Calculated properties

compound & system & functional & remark & result \\
\hline
Si in place of Ge at the interface of NiGe(212) on Ge(001) & 1.55×10¹⁴ per cm² & r2SCAN & the Fermi level reaches a band edge; an idealized interface; this method failed its lab check & n-type Schottky barrier height 0.37 eV; SBH for holes -0.01 eV \\
orthorhombic AlInN$_{2}$(100) [wurtzite (11-20)]/tetragonal MgGeAs$_{2}$(100) junction & - & r2SCAN+rVV10 with HSE06 band edges & - & valence-band edge of AlInN$_{2}$ above that of MgGeAs$_{2}$ -0.87 eV; conduction-band edge of AlInN$_{2}$ above that of MgGeAs$_{2}$ 0.13 eV \\